{"formula": "ZrGaIn₂", "sg": "I4/mmm", "xc": "PET-OMAD-S (machine-learned potential)", "formation energy per atom [eV/atom]": -0.38}
{"formula": "YSc₂AlN₄", "sg": "R3m", "xc": "PET-OMAD-S (machine-learned potential)", "formation energy per atom [eV/atom]": -1.75}